{"formula": "Ta2CoZn", "sg": "P4/mmm", "xc": "vdW-DF", "DOS within ~0.2 eV of EF [states/eV per atom]": 0.758, "average Fermi velocity [10⁵ m/s]": 3.272}
{"formula": "C8H10Sb2", "sg": "P21/c", "xc": "HISS", "calculated VBM–CBM gap [eV]": 0.35}
{"formula": "PtCoO2 delafossite", "case": "-1.5% uniaxial strain along [0001]", "xc": "PET-OMAD-S (machine-learned potential)", "average volume per atom [Å³/atom]": 10.0}
{"formula": "Fe2Li6CuAg", "sg": "Cm", "xc": "v2-sregTM", "DOS within ~0.2 eV of EF [states/eV per atom]": 0.469, "electron spin polarization in an energy window around EF [%]": -31.47, "largest single-site spin moment (m_max) [μ_B]": 2.650}